1. amorphous gallium zinc oxide with an atomic Ga:Zn ratio of 2:1, Zn atom (bonded to 4 O; 3.93 Å from the defect) at an O vacancy holding one H (charge +1; as H on metal; the missing O was bonded to 2 Ga and 1 Zn; nearest metals Zn at 1.9 Å, Ga at 2.0 Å, Ga at 2.5 Å, Ga at 3.1 Å and Ga at 3.2 Å): LAK on r²SCAN geometries (remark: such values missed their lab check; a learned potential made the glass) ⁶⁷Zn C_Q -26.7 MHz
2. non-crystalline In–Ga–Zn oxide with [In]:[Ga]:[Zn] = 5:1:6, Zn atom (bonded to 4 O; to 5 O without the defect; 2.46 Å from the defect) at an O vacancy (charge +2; the missing O was bonded to 2 In and 2 Zn; nearest metals In at 2.2 Å, Zn at 2.5 Å, Zn at 2.5 Å, Zn at 2.9 Å and Zn at 3.2 Å): LAK on r²SCAN geometries (remark: such values missed their lab check; a learned potential made the glass; includes a lasting rearrangement of the glass) ⁶⁷Zn C_Q 18.9 MHz
3. amorphous gallium zinc oxide with an atomic Ga:Zn ratio of 5:1, Zn atom (bonded to 4 O; 3.61 Å from the defect) at interstitial H (charge -1; as H on metal; nearest metals Ga at 1.6 Å, Ga at 1.6 Å, Ga at 2.9 Å, Ga at 3.0 Å and Ga at 3.3 Å): HSE06 on r²SCAN geometries (remark: such values missed their lab check; a learned potential made the glass; usually not the lowest form at this charge) ⁶⁷Zn C_Q 26.4 MHz
4. amorphous gallium zinc oxide with an atomic Ga:Zn ratio of 1:2, Zn atom (bonded to 4 O at 1.84 to 2.01 Å), defect-free, quenched sample 7: LAK on r²SCAN geometries (remark: such values missed their lab check; a learned potential made the glass) ⁶⁷Zn C_Q 21.2 MHz
5. low-density amorphous InGaZnO4 (4.75 g/cm³), Zn atom (bonded to 4 O; 3.38 Å from the defect) at two interstitial H from a split H2 (charge 0; as one H on metal and a hydroxyl; the metals nearest to either H are In at 1.7 Å, Zn at 2.4 Å, Zn at 2.4 Å, In at 2.8 Å and Zn at 3.4 Å): r²SCAN (remark: such values missed their lab check; a learned potential made the glass; the structure isn't a minimum in HSE06) ⁶⁷Zn C_Q 27.7 MHz, asymmetry parameter of the nuclear quadrupole interaction 0.65
6. amorphous indium zinc oxide with an atomic In:Zn ratio of 2:1, Zn atom (bonded to 4 O at 1.98 to 2.14 Å), defect-free, quenched sample 4: r²SCAN with semicore states (remark: such values missed their lab check; a learned potential made the glass; the sign means little, as η is near 1) ⁶⁷Zn C_Q -19.1 MHz
7. non-crystalline In–Ga–Zn oxide with [In]:[Ga]:[Zn] = 1:3:6, Zn atom (bonded to 3 O and 1 H; to 4 O without the defect; 1.74 Å from the defect) at an O vacancy holding two H (charge 0; as two H on metals; the missing O was bonded to 4 Zn; nearest metals Zn at 1.8 Å, Zn at 2.1 Å, Zn at 2.4 Å, Zn at 2.8 Å and Ga at 3.4 Å): LAK on r²SCAN geometries (remark: such values missed their lab check; a learned potential made the glass) ⁶⁷Zn C_Q 25.1 MHz
8. amorphous In-Ga-Zn oxide (In:Ga:Zn = 2:1:3), Zn atom (bonded to 4 O at 1.93 to 2.01 Å), defect-free, quenched sample 3: LAK on r²SCAN geometries (remark: such values missed their lab check; a learned potential made the glass) ⁶⁷Zn C_Q 25.3 MHz